Calculated properties

Formula & Symmetry & System & Functional & Result \\
\hline
Al2PAs & P-6m2 & - & LDA & electronic DOS in a window of about ±0.2 eV centered on the Fermi energy 0.225 states/eV per atom; mean Fermi velocity ⟨v_F⟩ 5.538 10⁵ m/s \\
Fe8Co & I4/mmm & (110) facet, slab thickness = 11.9 Å & PBEsol & electronic DOS in a window of about ±0.2 eV centered on the Fermi energy 0.899 states/eV per atom; spin polarisation near the Fermi level 6.25 %; largest on-site spin moment 2.637 μB \\
Zr2TiGa2 & P4/mbm & (101) facet, slab thickness = 5.0 Å & r2SCAN & electronic DOS in a window of about ±0.2 eV centered on the Fermi energy 0.706 states/eV per atom; spin polarisation near the Fermi level 2.35 %; largest on-site spin moment 1.040 μB \\
Sc4Au3In & R-3m & (11-20) facet, slab thickness = 4.8 Å & SOGGA & electronic DOS in a window of about ±0.2 eV centered on the Fermi energy 1.096 states/eV per atom \\
Mg2Y3In & P-3m1 & (11-20) facet, slab thickness = 10.6 Å & r2SCAN & electronic DOS in a window of about ±0.2 eV centered on the Fermi energy 1.079 states/eV per atom \\
Zr5Ni2 & C2/c & (100) facet, slab thickness = 7.6 Å & PBEsol & electronic DOS in a window of about ±0.2 eV centered on the Fermi energy 1.077 states/eV per atom \\
Sc2Ni6B & Fm-3m & (111) facet, slab thickness = 13.0 Å & HSE06 & electronic DOS in a window of about ±0.2 eV centered on the Fermi energy 0.353 states/eV per atom \\
WPt5Zn4 & P4/mmm & - & HSE03 & electronic DOS in a window of about ±0.2 eV centered on the Fermi energy 0.265 states/eV per atom \\